We ran hybrid DFT (HSE06) on a C dopant on a S site in zinc-blende ZnS in F-43m (remark: this charge state isn't settled) and found that its distance from the C atom to its nearest neighbour, S (charge +4) is 1.68 Å, its displacement of the C atom from the lattice site (charge +4) is 2.43 Å, its distance from the C atom to its nearest neighbour, S (charge +3) is 1.77 Å, its displacement of the C atom from the lattice site (charge +3) is 2.29 Å, its distance from the C atom to its nearest neighbour, S (charge +2) is 1.72 Å and its displacement of the C atom from the lattice site (charge +2) is 1.14 Å.